| Crystal | Symmetry | Theory | Result |
|---|---|---|---|
| V6Mo2Mn | C2/m, No. 12 | r2SCAN meta-GGA | volume 13.5 Å³ per atom |
| Sr2In3 | Fdd2, No. 43 | r2SCAN meta-GGA | abs. cross section per particle volume (small sphere in water, 400–700 nm) 21 μm²/μm³; abs. cross section per particle volume (small sphere in water, 700–1350 nm) 4.5 μm²/μm³ |
| GdTaO4 (gadolinium tantalate) | Cmc21, No. 36 | r2SCAN meta-GGA | absolute value of the nuclear quadrupole coupling constant of tantalum 596 MHz; highest nuclear quadrupole resonance frequency of tantalum 118 MHz |
| CrTiSbO6 | P42nm, No. 102 | r²SCAN+U | average on-site plus induced spin moment μ_s per Cr 3 μ_B |
| Ba2BiTe4 | C2/m | r²SCAN+rVV10 | Ba-5d N(E_F) per eV per Ba atom 0.061; Bi-6s N(E_F) per eV per Bi atom 0.11; Bi-6p N(E_F) per eV per Bi atom 0.13; Te-5s N(E_F) per eV per Te atom 0.011; Te-5p N(E_F) per eV per Te atom 0.45 |
| ScZr3Sn | P-1 | r2SCAN meta-GGA | per-atom electron population of the occupied Sn(5p) states 3.1; E_F-referenced center of mass of the occupied Sn 5p partial DOS -2.84 eV |
| Ac3Al2MoO9 | P-3m1, No. 164 | r²SCAN+U | n-type DOS effective mass 0.72 m_0; conduction-band effective DOS at 300 K 1.5e+19 cm^-3; splitting between the lowest CB and the next like-spin CB 0.00 eV; hole eff. mass 3.4 m_0; hole density-of-states effective mass 8.8 m_0; valence band effective density of states N_v at 300 K 6.5e+20 cm^-3 |
| Ti8Ni3Ag | P4/mmm, No. 123 | r2SCAN meta-GGA | shortest Ti–Ni distance 2.60 Å; closest Ti–Ti contact distance 2.78 Å; shortest Ti–Ag distance 2.90 Å |